First-principles data

[r2SCAN meta-GGA] SrAcGaO4 (I4mm): lattice constant a = 3.866 Å, lattice constant c = 13.03 Å, density = 7.649 g/cm³, mean distance to the nearest neighbour = 2.168 Å
[DFT (PBEsol)] tetragonal intermetallic Sr4Sc4In3Ga (I4mm, tetragonal): lattice constant a = 6.920 Å, lattice constant c = 15.17 Å, density = 4.317 g/cm³, mean distance to the nearest neighbour = 3.020 Å, shortest distance from In to its first shell of neighbours = 2.943 Å, longest distance from In to its first shell of neighbours = 3.627 Å
[r2SCAN meta-GGA] monoclinic HfZr2N (hafnium zirconium nitride) (C2, monoclinic), -1% uniaxial strain along [100]: lattice constant a = 5.553 Å, lattice constant b = 9.832 Å, lattice constant c = 5.254 Å, density = 8.682 g/cm³, mean distance to the nearest neighbour = 2.245 Å, shortest distance from Hf to its first shell of neighbours = 2.227 Å
[r2SCAN meta-GGA] PdIn (Pm-3m), +1.5% uniaxial strain along [111]: lattice constant a = 3.273 Å, density = 10.48 g/cm³, mean distance to the nearest neighbour = 2.822 Å, shortest distance from In to its first shell of neighbours = 2.822 Å, longest distance from In to its first shell of neighbours = 2.871 Å, mean transverse strain = -0.471 % [lab value: unstrained PdIn (B2, Pm-3m): a = 3.25 Å]
[HSE06 hybrid DFT] cubic Ba2RuInO6 (barium ruthenium indium oxide) (Fm-3m, cubic) (remark: not the ground state): lattice constant a = 8.187 Å, density = 7.099 g/cm³, mean distance to the nearest neighbour = 2.156 Å, shortest distance from In to its first shell of neighbours = 2.148 Å, longest distance from In to its first shell of neighbours = 2.148 Å
[r2SCAN meta-GGA] tetragonal Pd4Se (palladium selenide) (P-42_1c, tetragonal), +3.6% uniaxial strain along [001]: lattice constant a = 5.197 Å, lattice constant c = 5.895 Å, density = 10.53 g/cm³, mean distance to the nearest neighbour = 2.454 Å, shortest distance from Se to its first shell of neighbours = 2.454 Å, longest distance from Se to its first shell of neighbours = 2.543 Å [lab value: unstrained Pd4Se (P-421c): density 10.74 g/cm³ (pycnometry); unstrained Pd4Se (tetragonal, P-421c): a = 5.232, c = 5.647 Å]
[r2SCAN meta-GGA] monoclinic intermetallic Pd4InGaAl4 (C2/m, monoclinic): lattice constant a = 12.79 Å, lattice constant b = 4.302 Å, lattice constant c = 7.497 Å, density = 7.133 g/cm³, mean distance to the nearest neighbour = 2.519 Å, β of the conventional cell = 125.8 °
[r2SCAN meta-GGA] trigonal Ga3AlAs4 (gallium aluminum arsenide) (P3m1, trigonal): lattice constant a = 3.998 Å, lattice constant c = 13.17 Å, density = 4.881 g/cm³, mean distance to the nearest neighbour = 2.452 Å
[HSE06+D3] tetragonal O (oxygen) (P4_2/mnm, tetragonal) (remark: doubtful: two programs disagree under rVV10): lattice constant a = 4.604 Å, lattice constant c = 3.606 Å, mean distance to the nearest neighbour = 1.209 Å, shortest distance from O to its first shell of neighbours = 1.209 Å, longest distance from O to its first shell of neighbours = 1.209 Å
[r2SCAN meta-GGA] tetragonal intermetallic ZrAu (P4/nmm, tetragonal): lattice constant a = 3.540 Å, lattice constant c = 6.357 Å, density = 12.01 g/cm³, mean distance to the nearest neighbour = 2.874 Å, mean distance from Zr to its 14 nearest neighbours = 3.188 Å
[r2SCAN+D3(BJ)] tetragonal HfTe (hafnium telluride) (P4/nmm, tetragonal): lattice constant a = 3.701 Å, lattice constant c = 7.198 Å, density = 10.31 g/cm³, mean distance to the nearest neighbour = 2.926 Å, mean distance from Te to its 5 nearest neighbours = 2.947 Å
[r2SCAN meta-GGA] trigonal GaAl3N4 (gallium aluminum nitride) (P3m1, trigonal), -0.75% uniaxial strain along [0001]: lattice constant a = 3.130 Å, lattice constant c = 9.998 Å, density = 4.047 g/cm³, mean distance to the nearest neighbour = 1.894 Å, shortest distance from Al to its first shell of neighbours = 1.889 Å, longest distance from Al to its first shell of neighbours = 1.896 Å
[rev-vdW-DF2] rhombohedral Ge2SeTe (R3m, rhombohedral), +3% biaxial strain in the (0001) plane: lattice constant a = 4.105 Å, lattice constant c = 22.69 Å, density = 5.293 g/cm³, mean distance to the nearest neighbour = 2.754 Å, shortest distance from Te to its first shell of neighbours = 2.829 Å, longest distance from Te to its first shell of neighbours = 2.829 Å
[r2SCAN meta-GGA] orthorhombic GeSi9C2 (Pmm2, orthorhombic), +2.4% uniaxial strain along [100]: lattice constant a = 3.689 Å, lattice constant b = 3.595 Å, lattice constant c = 15.17 Å, density = 2.885 g/cm³, mean distance to the nearest neighbour = 2.195 Å, shortest distance from C to its first shell of neighbours = 2.009 Å
[r2SCAN meta-GGA] tetragonal intermetallic Sc2RuMg (P4/mmm, tetragonal), at 1.5 GPa: lattice constant a = 3.242 Å, lattice constant c = 7.524 Å, density = 4.522 g/cm³, mean distance to the nearest neighbour = 2.861 Å, mean distance from the Mg site to its 14 nearest neighbours = 3.301 Å
[r2SCAN meta-GGA] rhombohedral In3GaAsSb3 (R3m, rhombohedral): lattice constant a = 4.483 Å, lattice constant c = 44.03 Å, density = 5.553 g/cm³, mean distance to the nearest neighbour = 2.701 Å
[r2SCAN meta-GGA] FeRh5 (P2/m): lattice constant a = 3.798 Å, lattice constant b = 3.786 Å, lattice constant c = 5.965 Å, density = 11.65 g/cm³, mean distance to the nearest neighbour = 2.658 Å, mean distance from Fe to its 12 nearest neighbours = 2.668 Å
[HSE06 hybrid DFT] stannite CuZn2InS4 (I-42m, tetragonal), +2.4% uniaxial strain along [110]: lattice constant a = 5.554 Å, lattice constant c = 10.86 Å, density = 4.339 g/cm³, mean distance to the nearest neighbour = 2.364 Å, shortest distance from In to its first shell of neighbours = 2.470 Å, longest distance from In to its first shell of neighbours = 2.477 Å
[HSE06 hybrid DFT] rhombohedral MgIn2HfO6 (magnesium indium hafnium oxide) (R3, rhombohedral), -3% uniaxial strain along [11-20]: lattice constant a = 5.398 Å, lattice constant c = 14.54 Å, density = 7.340 g/cm³, mean distance to the nearest neighbour = 2.052 Å, shortest distance from Mg to its first shell of neighbours = 2.032 Å, longest distance from Mg to its first shell of neighbours = 2.256 Å
[HSE06 hybrid DFT] trigonal Ba3SrTaNbO9 (P3m1, trigonal): lattice constant a = 5.938 Å, lattice constant c = 7.659 Å, density = 6.513 g/cm³, mean distance to the nearest neighbour = 2.161 Å
[r2SCAN meta-GGA] TiV (Imma) (remark: doubtful: the cell's symmetry or starting geometry may have kept it from a lower structure): lattice constant a = 3.110 Å, lattice constant b = 4.452 Å, lattice constant c = 8.798 Å
[r2SCAN meta-GGA] rhombohedral BeZnTe2 (beryllium zinc telluride) (R3m, rhombohedral): lattice constant a = 4.164 Å, lattice constant c = 20.45 Å, density = 5.346 g/cm³, mean distance to the nearest neighbour = 2.501 Å, mean distance from Te to its 4 nearest neighbours = 2.554 Å
[HSE06 hybrid DFT] monoclinic BaW2O6 (barium tungsten oxide) (C2/m, monoclinic): lattice constant a = 5.091 Å, lattice constant b = 8.858 Å, lattice constant c = 6.040 Å, density = 7.355 g/cm³, mean distance to the nearest neighbour = 1.980 Å, β of the conventional cell = 94.89 °
[r2SCAN meta-GGA] tetragonal V2SiO5 (I4_1/amd, tetragonal), -1.5% uniaxial strain along [001]: lattice constant a = 5.383 Å, lattice constant c = 12.23 Å, density = 3.935 g/cm³, mean distance to the nearest neighbour = 1.767 Å, shortest distance from O to its first shell of neighbours = 1.622 Å, longest distance from O to its first shell of neighbours = 2.037 Å